First-principles data

crystal; symmetry; system; functional; remark; electron effective mass [m_e]
Mg2PbSnTe4; P2/m; -; TASK; doubtful; 0.23
C2Cl4N3P; Cmcm; -3% uniaxial strain along [001]; rVV10; doubtful; 2.95
ordered Si0.5Ge0.5; P-6m2; +1.5% biaxial strain in (10-10), no Poisson relaxation; r2SCAN; -; 0.34
C4S6; P2_1/c; under 6 GPa; rVV10; -; 0.90
Ca2TeF2; P-3m1; -0.5% (11-20) biaxial strain; LDA; -; 0.53
CsSrCaO6Br; R3; -; r²SCAN-L; -; 0.86
C4H20Cl6Ir2O6; P-1; +1.6% (001) biaxial strain; rev-vdW-DF2; doubtful; 3.79
alpha-NiMoO4; C2/m; -; r2SCAN; -; 2.07
NaBiTi2O6; R3; +1.2% (0001) biaxial strain; LDA; -; 0.83
ordered Ba0.25Sr0.5Ca0.25Zr0.5Ti0.5O3; R3m; -; PBEsol; -; 0.90
C2H6Br5SeTa; Cmc2_1; -0.8% (100) biaxial strain; rVV10; doubtful; 3.77
C6H3F3; C2/c; -; r²SCAN+D3(BJ); -; 3.05